| Formula | Case | Functional | Remark | Energy of the final state relative to the initial state [eV] |
|---|---|---|---|---|
| an O vacancy near the interface of orthorhombic Hf0.5Zr0.5O2(100) on amorphous SiO2 | 5.0 Å into the amorphous SiO2 from interface 1, total charge 0, reaction: Si-Si + H2O → Si-OH + H-Si | HSE06 | one path at one site in one model; may include a change elsewhere in the stack; the products have a lower arrangement; the start differs between HSE06 and r2SCAN; not checked against measurements | -1.00 |
| threefold-coordinated Si atom (O_3≡Si•) near the interface of SiO₂ on polar 4H-SiC faces | 4.6 Å into the amorphous SiO2 from interface 1, the Si face, (0001), of 4H-SiC against SiO2, total charge 0, reaction: Si-H + NH3 → Si-NH2 + H2 | HISS | one path at one site in one model; an end point may not be fully relaxed; the path dips below its start; not checked against measurements | -0.44 |
| trivalent Si center back-bonded to two Si atoms and one O atom near the Si(001)/SiO₂ interface | 1.2 Å into the Si from interface 1, total charge 0, reaction: Si• + H2O → Si-OH + H | RPBE | one path at one site in one model; the released atom ends up bonded, not free; an end point may not be fully relaxed; the path dips below its start; not checked against measurements | -0.69 |
| two-Si-backed N dangling-bond trap near Si₃N₄ on polar-face GaN | 2.7 Å into the amorphous Si3N4 from interface 1, the Ga face, (0001), of GaN against Si3N4, total charge 0, reaction: N-H + H′2 → N-H′ + HH′ | HSE06 | one path at one site in one model; the bonds that change differ from those named; an end point may not be fully relaxed; the path dips below its start; not checked against measurements | -1.04 |
| ordinary near-interface As–As bond in Al₂O₃/In₀.₅Ga₀.₅As(001) (As-terminated substrate) | 1.2 Å into the In0.5Ga0.5As from interface 1, the upper As-terminated (001) face of In0.5Ga0.5As against Al2O3, total charge 0, reaction: among the atoms of As-As + HF, a step that breaks As-As, Al-O and F-H and forms As-As, As-H, Al-F and Al-F | HSE06 | one path at one site in one model; an end point may not be fully relaxed; not checked against measurements | -1.49 |
| regular Hf-O bond near the interface of HfO2 on Si(001) | 1.7 Å into the amorphous HfO2 from interface 1, the upper (001) face of Si against HfO2, total charge 0, reaction: among the atoms of Hf-O + H2, a step that breaks Si-O and H-H and forms Si-H, O-Hf and O-H | r2SCAN | one path at one site in one model; an end point may not be fully relaxed; the path dips below its start; not checked against measurements | 1.35 |
| Si dangling bond with one Ge, one O and one Si neighbour near the interface of HfO₂/SiO₂ on (001)-oriented Si₀.₇₅Ge₀.₂₅ strained to Si | 0.6 Å into the Si0.75Ge0.25 from interface 1, the upper (001) face of Si0.75Ge0.25 against SiO2, total charge 0, reaction: among the atoms of Si-Cl + H2O, a step that breaks Si-Cl and O-H and forms Si-O, Hf-Cl and O-H | HISS | one path at one site in one model; not checked against measurements | -2.18 |
| trivalent Ge center back-bonded to two Ge atoms and one O atom near the Ge(001)/Al₂O₃ interface | 0.3 Å into the Ge from interface 2, the lower (001) face of Ge against Al2O3, total charge 0, reaction: Ge• + HF → Ge-F + H | r2SCAN | one path at one site in one model; the released atom ends up bonded, not free; the start was held apart, and is no minimum; not checked against measurements | -0.22 |
| threefold-coordinated Si atom with one dangling bond and three C neighbours, near the interface between Al₂O₃ and 4H-SiC(0001) | 0.8 Å into the 4H-SiC from interface 1, the Si face, (0001), of 4H-SiC against Al2O3, total charge +1, reaction: Si-H + H in a bond of the channel → bare Si + H2 | HSE06 | one path at one site in one model; an end point may not be fully relaxed; the path dips below its end; this method missed its lab check | -0.41 |
| an N dangling bond (backed by three Ga) near the interface of SiO2 on the polar faces of GaN | 1.0 Å into the GaN from interface 2, the N face, (000-1), of GaN against SiO2, total charge 0, reaction: N• + H2 → N-H + H | HISS | one path at one site in one model; the reactants have a lower arrangement; the products have a lower arrangement; not checked against measurements | -0.63 |
| unsaturated bond on a Ge atom bonded to three other Ge atoms, close to the interface of GeO₂ on Ge(001) | 1.5 Å into the Ge from interface 2, total charge +1, reaction: Ge-H + H on an anion → bare Ge + H2 | HSE06 | one path at one site in one model; the end is hardly a minimum; the reactants have a lower arrangement; not checked against measurements | 0.88 |
| a Ga dangling bond (backed by three N) near the interface of Si3N4 on the polar faces of Al0.25Ga0.75N | 0.6 Å into the Al0.25Ga0.75N from interface 1, the metal face, (0001), of Al0.25Ga0.75N against Si3N4, total charge 0, reaction: Ga-H + HF → Ga-F + H2 | r2SCAN+rVV10 | one path at one site in one model; the bonds that change differ from those named; the start was held apart, and is no minimum; not checked against measurements | -2.51 |
| O vacancy close to the Si(001)/Si₄O₅N₂ interface | 4.7 Å into the amorphous Si4O5N2 from interface 1, total charge 0, reaction: among the atoms of Si-Si + H2O, a step that breaks O-H and forms Si-H | r2SCAN+rVV10 | one path at one site in one model; may include a change elsewhere in the stack; not checked against measurements | -3.29 |